We ran r2SCAN meta-GGA on In2Zn9La (R-3m) and found that its electrons per atom (filled shells, La 5d) is 3.1, its band centre from the Fermi level (filled shells, La 5d) is -2.80 eV, its electrons per atom (filled shells, La 4f) is 0.2, its band centre from the Fermi level (filled shells, La 4f) is -1.64 eV, its electrons per atom (filled shells, Zn 3d) is 10 and its band centre from the Fermi level (filled shells, Zn 3d) is -7.97 eV.
When HfCdO3 (Pnma) is calculated with r2SCAN meta-GGA, the electrons per atom (filled shells, Cd 4d) is 10, the band centre from the valence band top (filled shells, Cd 4d) is -6.30 eV, the electrons per atom (filled shells, Hf 5d) is 1.7, the band centre from the valence band top (filled shells, Hf 5d) is -2.97 eV, the electrons per atom (filled shells, O 2p) is 5.1 and the band centre from the valence band top (filled shells, O 2p) is -1.82 eV.
We ran r²SCAN+rVV10 on HoTl3Sb2S6 (C2/m) and found that its electrons per atom (filled shells, Sb 5p) is 2.2, its electrons per atom (filled shells, S 3p) is 4.6 and its band centre from the valence band top (filled shells, S 3p) is -2.61 eV.
We ran r2SCAN meta-GGA on ordered Sc3In0.25Al0.75 (P4/mmm) and found that its electrons per atom (filled shells, Al 3p) is 2.8 and its band centre from the Fermi level (filled shells, Al 3p) is -1.83 eV.
When C16H20Cl2N4O4 (C2) is calculated with r²SCAN+rVV10, the electrons per atom (filled shells, N 2p) is 3.7, the band centre from the valence band top (filled shells, N 2p) is -6.36 eV, the electrons per atom (filled shells, Cl 3p) is 5.7 and the band centre from the valence band top (filled shells, Cl 3p) is -0.75 eV.
When GdSiTe3 (R-3) is calculated with r²SCAN+rVV10, the electrons per atom (filled shells, Gd 5d) is 1.8, the electrons per atom (filled shells, Gd 4f) is 7.1, the band centre from the valence band top (filled shells, Gd 4f) is -5.02 eV, the electrons per atom (filled shells, Si 3p) is 2.5, the electrons per atom (filled shells, Te 5s) is 1.8 and the band centre from the valence band top (filled shells, Te 5s) is -10.28 eV.
We ran r2SCAN meta-GGA on ZrInNiSe3 (Cmcm) and found that its electrons per atom (filled shells, Ni 3d) is 8.8, its band centre from the Fermi level (filled shells, Ni 3d) is -1.94 eV, its electrons per atom (filled shells, In 5s) is 1.8, its band centre from the Fermi level (filled shells, In 5s) is -3.65 eV, its electrons per atom (filled shells, In 5p) is 1.0 and its electrons per atom (filled shells, Zr 4d) is 2.9.
When SnMgN (C2/m) is calculated with r²SCAN+rVV10, the electrons per atom (filled shells, Sn 5s) is 1.6, the band centre from the Fermi level (filled shells, Sn 5s) is -6.19 eV, the electrons per atom (filled shells, Sn 5p) is 2.0, the band centre from the Fermi level (filled shells, Sn 5p) is -2.81 eV, the electrons per atom (filled shells, N 2p) is 4.8 and the band centre from the Fermi level (filled shells, N 2p) is -2.79 eV.
We ran r2SCAN meta-GGA on PdNi3LaB (P6/mmm) and found that its electrons per atom (filled shells, La 5d) is 2.3, its band centre from the Fermi level (filled shells, La 5d) is -3.18 eV, its electrons per atom (filled shells, La 4f) is 0.3, its band centre from the Fermi level (filled shells, La 4f) is -2.37 eV, its electrons per atom (filled shells, Ni 3d) is 8.8 and its band centre from the Fermi level (filled shells, Ni 3d) is -2.20 eV.
We ran r2SCAN meta-GGA on Ga4Ru5Hf (P4/mmm) and found that its electrons per atom (filled shells, Hf 5d) is 2.8, its band centre from the Fermi level (filled shells, Hf 5d) is -2.77 eV, its electrons per atom (filled shells, Ru 4d) is 7.5, its band centre from the Fermi level (filled shells, Ru 4d) is -2.10 eV, its electrons per atom (filled shells, Ga 4s) is 1.0 and its band centre from the Fermi level (filled shells, Ga 4s) is -7.36 eV.
We ran r2SCAN meta-GGA on Co9YSi2 (I4_1/amd) and found that its electrons per atom (filled shells, Y 4d) is 2.2, its band centre from the Fermi level (filled shells, Y 4d) is -2.74 eV, its electrons per atom (filled shells, Co 3d) is 7.8, its band centre from the Fermi level (filled shells, Co 3d) is -2.57 eV, its electrons per atom (filled shells, Si 3p) is 3.2 and its band centre from the Fermi level (filled shells, Si 3p) is -4.78 eV.
When C16H10ClN3O2Zn (P2_1/m) is calculated with r²SCAN+rVV10, the electrons per atom (filled shells, Zn 3d) is 10, the band centre from the valence band top (filled shells, Zn 3d) is -4.83 eV, the electrons per atom (filled shells, C 2p) is 2.7, the band centre from the valence band top (filled shells, C 2p) is -5.10 eV, the electrons per atom (filled shells, O 2p) is 4.8 and the band centre from the valence band top (filled shells, O 2p) is -3.05 eV.
When AlNb (Cmmm) is calculated with r2SCAN meta-GGA, the electrons per atom (filled shells, Nb 4d) is 4.4, the band centre from the Fermi level (filled shells, Nb 4d) is -2.30 eV, the electrons per atom (filled shells, Al 3p) is 2.1 and the band centre from the Fermi level (filled shells, Al 3p) is -3.43 eV.
When Y8Ge3Te4Se (R-3m) is calculated with r²SCAN+rVV10, the electrons per atom (filled shells, Te 5s) is 1.6, the band centre from the Fermi level (filled shells, Te 5s) is -12.37 eV, the electrons per atom (filled shells, Te 5p) is 4.6, the band centre from the Fermi level (filled shells, Te 5p) is -4.00 eV, the electrons per atom (filled shells, Se 4p) is 4.6 and the band centre from the Fermi level (filled shells, Se 4p) is -4.87 eV.
We ran r²SCAN+rVV10 on HgPuS2O8 (C2/m) and found that its electrons per atom (filled shells, Hg 5d) is 10, its band centre from the Fermi level (filled shells, Hg 5d) is -4.62 eV, its electrons per atom (filled shells, Pu 6d) is 1.4, its band centre from the Fermi level (filled shells, Pu 6d) is -6.03 eV, its electrons per atom (filled shells, Pu 5f) is 4.9 and its band centre from the Fermi level (filled shells, Pu 5f) is -1.87 eV.
When C9H12INO3 (P2_1) is calculated with r²SCAN+rVV10, the electrons per atom (filled shells, C 2p) is 2.7, the band centre from the valence band top (filled shells, C 2p) is -4.80 eV, the electrons per atom (filled shells, H 1s) is 0.6, the band centre from the valence band top (filled shells, H 1s) is -6.15 eV, the electrons per atom (filled shells, O 2p) is 4.8 and the band centre from the valence band top (filled shells, O 2p) is -3.59 eV.
When Pu3CeRb3S8 (R-3m) is calculated with r²SCAN+rVV10, the electrons per atom (filled shells, Rb 4p) is 6.0, the band centre from the Fermi level (filled shells, Rb 4p) is -11.46 eV, the electrons per atom (filled shells, Ce 5d) is 1.9, the electrons per atom (filled shells, Ce 4f) is 1.0, the band centre from the Fermi level (filled shells, Ce 4f) is -0.83 eV and the electrons per atom (filled shells, Pu 6d) is 2.1.
When Ga3Ag4MgBa2 (P-4m2) is calculated with r2SCAN meta-GGA, the electrons per atom (filled shells, Ga 4p) is 2.8 and the band centre from the Fermi level (filled shells, Ga 4p) is -2.02 eV.
When AlGaCa (P6_3mc) is calculated with r2SCAN meta-GGA, the electrons per atom (filled shells, Ga 4s) is 1.2, the band centre from the Fermi level (filled shells, Ga 4s) is -6.81 eV, the electrons per atom (filled shells, Ga 4p) is 2.7, the band centre from the Fermi level (filled shells, Ga 4p) is -2.59 eV, the electrons per atom (filled shells, Al 3p) is 2.4 and the band centre from the Fermi level (filled shells, Al 3p) is -2.80 eV.
When CoRh6Ga (C2/m) is calculated with r2SCAN meta-GGA, the electrons per atom (filled shells, Co 3d) is 7.6, the band centre from the Fermi level (filled shells, Co 3d) is -2.77 eV, the electrons per atom (filled shells, Rh 4d) is 8.2, the band centre from the Fermi level (filled shells, Rh 4d) is -2.99 eV, the electrons per atom (filled shells, Ga 4s) is 1.2 and the band centre from the Fermi level (filled shells, Ga 4s) is -7.51 eV.
When Au5Pd6Te (Immm) is calculated with r2SCAN meta-GGA, the electrons per atom (filled shells, Pd 4d) is 9.4, the band centre from the Fermi level (filled shells, Pd 4d) is -2.62 eV, the electrons per atom (filled shells, Au 5d) is 9.8, the band centre from the Fermi level (filled shells, Au 5d) is -4.01 eV, the electrons per atom (filled shells, Te 5s) is 1.7 and the band centre from the Fermi level (filled shells, Te 5s) is -12.87 eV.
When GaPt2Mg3Li2 (P-4m2) is calculated with r2SCAN meta-GGA, the electrons per atom (filled shells, Pt 5d) is 9.4, the band centre from the Fermi level (filled shells, Pt 5d) is -3.48 eV, the electrons per atom (filled shells, Ga 4s) is 1.4, the band centre from the Fermi level (filled shells, Ga 4s) is -6.72 eV, the electrons per atom (filled shells, Ga 4p) is 3.0 and the band centre from the Fermi level (filled shells, Ga 4p) is -3.09 eV.
We ran r²SCAN+U on ordered Na0.5Li0.5NiF3 (R3) and found that its electrons per atom (filled shells, Ni 3d) is 8.1, its band centre from the valence band top (filled shells, Ni 3d) is -1.54 eV, its electrons per atom (filled shells, F 2p) is 5.8 and its band centre from the valence band top (filled shells, F 2p) is -2.85 eV.
We ran r2SCAN meta-GGA on SnPd8Sb2 (C2/m) and found that its electrons per atom (filled shells, Sb 5s) is 1.6, its band centre from the Fermi level (filled shells, Sb 5s) is -10.23 eV, its electrons per atom (filled shells, Sb 5p) is 3.2 and its band centre from the Fermi level (filled shells, Sb 5p) is -4.47 eV.
We ran r2SCAN meta-GGA on La5Ge2Sb (I4/mcm) and found that its electrons per atom (filled shells, La 5d) is 2.1, its band centre from the Fermi level (filled shells, La 5d) is -1.63 eV, its electrons per atom (filled shells, La 4f) is 0.1, its band centre from the Fermi level (filled shells, La 4f) is -1.25 eV, its electrons per atom (filled shells, Ge 4s) is 1.4 and its band centre from the Fermi level (filled shells, Ge 4s) is -7.86 eV.
When Rh6YP4 (P-6) is calculated with r2SCAN meta-GGA, the electrons per atom (filled shells, Y 4d) is 2.1, the band centre from the Fermi level (filled shells, Y 4d) is -3.74 eV, the electrons per atom (filled shells, Rh 4d) is 8.2, the band centre from the Fermi level (filled shells, Rh 4d) is -3.36 eV, the electrons per atom (filled shells, P 3p) is 3.4 and the band centre from the Fermi level (filled shells, P 3p) is -5.41 eV.
We ran r2SCAN meta-GGA on CuIrSr2N (P4/mmm) and found that its electrons per atom (filled shells, Ir 5d) is 7.8, its band centre from the Fermi level (filled shells, Ir 5d) is -2.93 eV, its electrons per atom (filled shells, Cu 3d) is 9.9, its band centre from the Fermi level (filled shells, Cu 3d) is -2.51 eV, its electrons per atom (filled shells, N 2p) is 4.3 and its band centre from the Fermi level (filled shells, N 2p) is -5.09 eV.
When Co2LaSi (Cmcm) is calculated with r2SCAN meta-GGA, the electrons per atom (filled shells, Si 3p) is 3.0 and the band centre from the Fermi level (filled shells, Si 3p) is -3.33 eV.
When Ta4GeB2As (P-6m2) is calculated with r2SCAN meta-GGA, the electrons per atom (filled shells, Ta 5d) is 4.0, the band centre from the Fermi level (filled shells, Ta 5d) is -3.19 eV, the electrons per atom (filled shells, Ge 4s) is 1.4, the band centre from the Fermi level (filled shells, Ge 4s) is -8.99 eV, the electrons per atom (filled shells, Ge 4p) is 2.8 and the band centre from the Fermi level (filled shells, Ge 4p) is -3.22 eV.
When Zn3Cu6Fe (P2_1/m) is calculated with r2SCAN meta-GGA, the electrons per atom (filled shells, Fe 3d) is 6.8, the band centre from the Fermi level (filled shells, Fe 3d) is -2.71 eV, the electrons per atom (filled shells, Cu 3d) is 9.8, the band centre from the Fermi level (filled shells, Cu 3d) is -3.24 eV, the electrons per atom (filled shells, Zn 3d) is 10 and the band centre from the Fermi level (filled shells, Zn 3d) is -7.71 eV.
We ran r²SCAN+rVV10 on PuCe2Cs2Se6 (C2/m) and found that its electrons per atom (filled shells, Pu 5f) is 5.1, its band centre from the Fermi level (filled shells, Pu 5f) is -1.22 eV, its electrons per atom (filled shells, Se 4p) is 4.6 and its band centre from the Fermi level (filled shells, Se 4p) is -2.18 eV.
We ran r2SCAN meta-GGA on Mn7W6 (R-3m) and found that its electrons per atom (filled shells, W 5d) is 5.0, its band centre from the Fermi level (filled shells, W 5d) is -2.70 eV, its electrons per atom (filled shells, Mn 3d) is 5.7 and its band centre from the Fermi level (filled shells, Mn 3d) is -2.69 eV.